Calculated properties

* amorphous SiO2 with 4.1 OH per 100 Å² of surface, reaction O-H* + RuO4 → O-RuO3(OH)* at a full inhibitor layer of 1,2,4-triazole (bound by triazole + OH* → C2H2N3* + H2O; 3.4 per nm²), cell footprint 1.45 nm²: r2SCAN+rVV10 (remark: not checked against measurements; one patch of a glass that a learned potential made; the slab has a lower form) reaction energy (from the separated reactants to the adsorbed products) 1.22 eV
* SiH2(NHtBu)2 adsorbed on hydroxylated α-Al2O3(0001), with 15.3 bridging OH per nm², undissociated, 0.73 molecules/nm²: rev-vdW-DF2//r2SCAN+rVV10 (remark: not checked against measurements) adsorption energy (negative if bound) -0.91 eV
* the gas-phase dissociation SiF2Cl⁻ → SiFCl⁻ + F: ωB97M-V//ωB97X-D3(BJ) (remark: not checked against measurements) dissociation energy at 0 K 6.50 eV
* gas-phase dissociative electron attachment e⁻ + VCp → V + Cp⁻: B2GP-PLYP-D3(BJ)//ωB97X-D3(BJ) (remark: not checked against measurements; a ground state's spin is unsure) thermochemical threshold energy at 0 K 1.66 eV
* perovskite compound SrTiO3, (111) film clamped to the lattice of SrNbO3, space group Cc, pseudocubic axes a ≤ b ≤ c, single domain at 0 K and fixed strain: DFT-PBEsol (remark: the same calculation in r2SCAN+rVV10 missed its lab check; the cell is polar, so this may be a frozen ferroelectric's response; omits the quantum motion that keeps real SrTiO3 non-polar) mean static permittivity 85.5, static permittivity normal to the film 60.1, static permittivity along a 56.8, static permittivity along b 98.3, static permittivity along c 101
* gaseous Ti(MeCp)F3, name: trifluoro(methylcyclopentadienyl)titanium: ωB97M-V//ωB97X-D3(BJ) C 2p share of the orbital emptied by vertical ionization 77 %, Ti 3d share of the orbital emptied by vertical ionization 11 %, F 2p share of the orbital emptied by vertical ionization 6 %, H 1s share of the orbital emptied by vertical ionization 4 %, root-mean-square radius of the orbital emptied by vertical ionization 1.9 Å
* Pd3P in Pnma: optB88-vdW//rev-vdW-DF2 (remark: not checked against measurements; counts from a falsely ferromagnetic state of an element) energy of formation (from solid Pd and black phosphorus) -0.43 eV/atom
* gaseous WHF3, name: trifluorohydridotungsten: binary-encounter-Bethe (BEB) theory on Hartree-Fock orbitals with an ωB97M-V threshold (remark: not checked against measurements; Hartree-Fock's electronic state may differ from DFT's) peak total electron-impact ionization cross section 7.49 Å², electron energy at the peak of the ionization cross section 104 eV
* reaction AlH(OH)(g) + e⁻ → AlH⁻(g) + OH(g): r2SCAN-D4//ωB97X-D3(BJ) (remark: not checked against measurements) thermochemical threshold energy at 0 K 3.83 eV
* a single Ru adatom on one layer of pseudomorphic Au on W(110): DFT-PBEsol (remark: the same calculation in r2SCAN+rVV10 missed its lab check on metal adatoms; the added element's arrangement is assumed) adsorption energy from the free atom (negative if bound) -4.110 eV
* single interstitial Ge atom in a-Ta2N, starting positions at the largest voids, after relaxation, mean over sites: RPBE on r2SCAN geometries (remark: the same calculation in r2SCAN missed its lab check; a learned potential made the glass; the glass settled further at some sites; other atoms move most in some hops; single hops understate the barrier to diffusion) barrier of the easiest single hop 2.13 eV, solution energy at the easiest hop's saddle (against bulk Ge) 1.91 eV
* a-InGaZnO4 at a low density of 5.24 g/cm³, Ga atom (bonded to 5 O; 2.76 Å from the defect) at interstitial H (charge -1; as a hydroxyl; nearest metals In at 2.6 Å, In at 2.6 Å, Ga at 2.7 Å, Ga at 2.8 Å and In at 2.8 Å): DFT-r2SCAN (remark: not checked against measurements; a learned potential made the glass; metals trap two of the electrons, and in HSE06 such forms are almost never as stable as charge +1; without the cell's charged background, about 0.2 eV higher per unit of positive charge; with the core hole its sign may differ) initial-state Ga 1s binding-energy shift (relative to its element's mean in the defect-free film) 0.27 eV, initial-state Ga 1s binding-energy shift (relative to the same atom without the defect) -0.32 eV
* reaction RhCp(CO)2(g) + 3/2 SiH2Cl2(g) → RhSi(s) + CpH(g) + 1/2 SiCl2(g) + 2 CO(g) + 2 HCl(g): ωB97M(2) with measured sublimation enthalpies and rev-vdW-DF2's formation energy of the solid (remark: the same calculation in ωB97M-V missed its lab check) reaction enthalpy at 298 K 1.57 eV
* gaseous CrO2Br, name: bromodioxochromium: ωB97M-V//ωB97X-D3(BJ) change in the anion's energy on relaxing from the neutral's geometry -0.39 eV
* unsupported 7-cation-layer Hf0.5Zr0.5O2 (011) slab cleaved from the centrosymmetric orthorhombic Pbcn phase, indexing cell: 4.9 × 5.7 × 5.2 Å, cation order: alternating Hf/Zr planes, adsorbates: none: r2SCAN+rVV10 (remark: not checked against measurements) mean bond length of O bound to 2 cations (at the face with the lower vacuum level) 1.98 Å, mean Bader charge of O bound to 2 cations (at the face with the lower vacuum level) -1.25 e, mean bond length of O bound to 3 cations (at the face with the lower vacuum level) 2.07 Å, mean Bader charge of O bound to 3 cations (at the face with the lower vacuum level) -1.32 e
* HF2⁻-mediated Hf–O bond cleavage in the Hf(OH)3-OSi(OH)3 cluster model of hafnium silicate in aqueous solution, extra explicit waters: 3, etchant: 1 M, path: new group binds to the metal first: ωB97M-V/SMD//B3LYP-D4 (remark: this method missed its lab check; includes the metal's uptake of water; the metal may hold too few waters; forms with a further bridge, which can be much lower, were left out) Gibbs energy of the reactant complex relative to the separated reactants (25 °C) -61.1 kJ/mol, Gibbs energy of the first transition state relative to the separated reactants (Hf-F forms, 25 °C) -28.4 kJ/mol, Gibbs energy of the first intermediate relative to the separated reactants (with the bond whole and a new group other than water on the metal, 25 °C) -102.3 kJ/mol, Gibbs energy of the second transition state relative to the separated reactants (Hf-F forms, 25 °C) -45.5 kJ/mol, Gibbs energy of the second intermediate relative to the separated reactants (with the bond whole and a new group other than water on the metal, 25 °C) -121.3 kJ/mol, Gibbs energy of the third transition state relative to the separated reactants (2 H transfers, 25 °C) -79.6 kJ/mol
* aqueous [Sn(NH3)2(OH)(H2O)]⁺ ion, distorted seesaw, singlet: B3LYP-D4/C-PCM with no outer waters O-H bond length of the most positive H 0.971 Å, zero-point energy 291.3 kJ/mol, coordination number of Sn 4
* MeOH adsorbed on β-Si3N4(0001) with 6.0 F and 6.0 NH per nm², coverage 0.67 per nm², intact: ωB97M-V//r2SCAN+rVV10 (remark: not checked against measurements) adsorption energy (negative if bound) -0.52 eV
* gaseous GaCl3(NH3)⁺, doublet, cation of: amminetrichlorogallium: ωB97X-D3(BJ) Hirshfeld charge on the Ga atom 0.52 e, least positive Hirshfeld charge on one Cl atom -0.10 e, most positive Hirshfeld charge on one Cl atom 0.07 e, Hirshfeld charge on the ammine ligand 0.45 e, Hirshfeld spin population on the Ga atom 0.01, lowest Hirshfeld spin population on one Cl atom 0.00
* electron-induced heterolytic cleavage CH2ClBr → CHClBr⁺ + H⁻ in the gas phase: ωB97M-V//ωB97X-D3(BJ) (remark: not checked against measurements) thermochemical threshold energy at 0 K 11.44 eV
* 0.5 ML O(3-fold hollow)/Mo(110)-(2×1), surface Mo atom (bonded to 2 O and 10 Mo, and to O and C of the adsorbate; 0.9 Å below the adsorbate-free surface's top heavy atom) beside intact adsorbed CO2, adsorbed at a surface density of 0.89 × 10¹⁴ per cm²: r2SCAN ΔSCF on r2SCAN+rVV10 geometries core-level Mo 3d5/2 binding energy (from the Fermi level, calibrated to one measured line) 228.51 eV, core-level Mo 3d5/2 binding-energy shift (relative to the substrate's own line) 0.62 eV, initial-state part of the Mo 3d5/2 shift (relative to the substrate's own line) 0.74 eV, final-state (screening) part of the Mo 3d5/2 shift (relative to the substrate's own line) -0.12 eV
* splitting of surface-bound HBr into bromine and hydrogen adatoms on the Si-terminated (021) face of TiSi2 in the C49 structure (a axis shortest, b axis longest): r2SCAN+rVV10//rev-vdW-DF2 (remark: the same calculation in rev-vdW-DF2 missed its lab check) activation barrier from the adsorbed reactant 0.02 eV, energy of the transition state relative to the gas-phase reactant -0.25 eV
* polar orthorhombic (Pca21) Hf0.5Zr0.5O2 with Y on 6.25% of the cation sites and compensating vacancies on 1.56% of the O sites, (111)-oriented film at -1% biaxial strain, single Hf15Zr15Y2O63 special quasirandom structure, lowest unconstrained polarization-switching path found for 32 formula units: DFT-PBEsol (remark: not checked against measurements; its saddle is one of uniform reversal) switching barrier 40.2 meV per formula unit
* isolated neutral Cr–Mn diatomic system, lowest state identified, negative values mean the manganese end is negative: scalar-relativistic r2SCAN dipole moment (0.5 Å apart) -0.05 D, dipole moment (0.6 Å apart) -0.30 D, dipole moment (0.7 Å apart) -0.57 D, dipole moment (0.8 Å apart) -0.66 D, dipole moment (0.9 Å apart) -0.66 D, dipole moment (1 Å apart) -0.62 D